Simulation summary

4H-SiC (P6₃mc, No. 186), Mg–Mg defect pair (MgSi–MgSi), on the hexagonal site of Si and the quasi-cubic site of Si, net spin 3 μB at charge -1 and 2 μB at charge -2, in a metastable form at charge -2 by DD-r2SCAN (remark: the spin is unsure; the pair isn't bound at some charges; the carrier changes its orbital on the way; such barriers missed their lab check, and real ones can be far lower) => Marcus electron-capture barrier, q = -1 2.14 eV, E_b (Marcus), hole capture, q = -2 0.46 eV
baddeleyite-type HfO₂, H–In defect pair (Hᵢ–In_Hf), net spin 1 μB at charge -1 and 0 μB at charge -2, in a metastable form at charge -1 by HSE06 (remark: one charge is never the lowest (negative U); the pair isn't bound at some charges; such barriers missed their lab check, and real ones can be far lower) => Marcus electron-capture barrier, q = -1 0.10 eV